Computed values

A carbon substitutional on oxygen (site 1 of 3) in Sr2Cu3O5 (space group Cmmm, No. 65) (20% C doping) was studied in DFT (r2SCAN), where its density of states within about 0.4 eV of the Fermi level equals 0.274 states/eV per atom.
Within DFT (r2SCAN), Ti2Rh (110) (space group I4/mmm, No. 139) (10.7 Å slab) is found to have a density of states within about 0.2 eV of the Fermi level of 0.936 states/eV per atom.
MoZn3 (0001) (space group P63/mmc, No. 194) (15.5 Å slab) was studied in hybrid DFT (HSE06), where its work function equals 4.52 eV.
An iron substitutional on copper in Cu2CdSiS4 (space group Pmn21, No. 31) (substituted fraction x = 1/8) was studied in PET-OMat-S (machine-learned potential), where its substitution energy equals 0.95 eV.